DFT results

Q: What does DFT-PBEsol give for tetragonal Mn3FeNi4 (space group P4/mmm, #123) (+1% biaxial strain in the (001) plane)?
A: The relative change in the (001) interplanar spacing is -1.602 %.

Q: What does MACE-MPA-0 (machine-learned potential) give for W6RhPt (space group P4/mmm)?
A: The lowest zone-center optical phonon frequency (negative if imaginary) is 58.56 cm⁻¹.

Task: estimate the PBE+U result for Sn5ZrCr4O15 (space group Cmm2).
Answer: formation energy per atom -2.0 eV/atom

Q: What does DFT (LDA) give for trigonal ordered VSnS3.5Se0.5 (space group P3m1, #156)?
A: The calculated band gap is 0.0 eV.

Task: estimate the r2SCAN+D3(BJ) result for trigonal Sn3S5Se (space group P3m1, #156) (+3% uniaxial strain along [0001]).
Answer: mh* (harmonic average over directions) 0.544 m0, strain energy per atom 1.485 meV atom⁻¹ and applied uniaxial stress (σ > 0 for tension) 0.684 GPa

Q: What does DFT-PBEsol give for Sc2InAlN4 (space group P4/mmm)?
A: The elastic tensor component C13 is 122.0 GPa, the elastic tensor component C33 is 335.6 GPa, the elastic tensor component C44 is 150.9 GPa, the Voigt-Reuss-Hill Poisson ratio ν_VRH is 0.219, the longitudinal sound velocity vl (polycrystalline) is 8.429 km/s and the polycrystalline shear wave velocity is 5.058 km/s.

Task: estimate the rev-vdW-DF2 result for orthorhombic InB2N3 (space group Amm2, #38).
Answer: formation energy per atom -0.4 eV/atom

Task: estimate the PBE+D3(BJ) result for hexagonal beryllium silicon nitride (BeSiN2) (space group P-6m2, #187).
Answer: mass density 2.885 g/cm³, average nearest-neighbor distance 1.681 angstrom, unit cell dimension a 2.912 angstrom, lattice parameter c 5.105 angstrom and average nearest-neighbor distance at the 3-coordinate Si site 1.681 angstrom
In experiments on BeSiN2 (wurtzite, P63mc), the density is 3.24 g/cm³ (X-ray density).

Q: What does DFT (LDA) give for rhombohedral ordered Ba0.5Ca0.5FCl (space group R-3m, #166) (at 2 GPa)?
A: The calculated band gap is 3.1 eV.

Task: estimate the SevenNet-l3i5 (machine-learned potential) result for tetragonal Cu2Mn2AsPb (space group P4mm, #99).
Answer: mean atomic volume 16 Å³/atom

Task: estimate the DFT-PBE result for tetragonal Li2CdSiS4 (space group I-4, #82) (-3% uniaxial strain along [001]).
Answer: low-frequency dielectric constant 8

Task: estimate the PET-OMat-S (machine-learned potential) result for hexagonal magnesium telluride (MgTe) (space group P63mc, #186) (+3% uniaxial strain along [11-20], other dimensions held).
Answer: strain energy per atom 4.552 meV atom⁻¹ and applied uniaxial stress (σ > 0 for tension) 1.444 GPa

Q: What does SevenNet-0 (machine-learned potential) give for orthorhombic ordered Ga0.5Al0.5P0.5Sb0.5 (space group Pmm2, #25)?
A: The bulk modulus is 59 GPa.

Task: estimate the DFT-PBEsol result for rhombohedral SbSc3O6 (space group R3, #146).
Answer: formation energy per atom -3.0 eV/atom

Task: estimate the DFT-PBEsol result for rhombohedral ordered In0.5Ga0.5N (space group R3m, #160).
Answer: lowest zone-center optical phonon frequency (negative if imaginary) 102.7 cm⁻¹

Task: estimate the DFT-PBE result for a 2D form of vanadium diselenide (VSe2) (+3% uniaxial strain along a shortest lattice vector).
Answer: average nearest-neighbor distance 2.491 angstrom, out-of-plane distance between the outermost atoms 3.124 angstrom, shortest V–neighbor distance in the first coordination shell 2.491 angstrom, longest V bond length in the first coordination shell 2.515 angstrom and in-plane lateral strain -0.334 %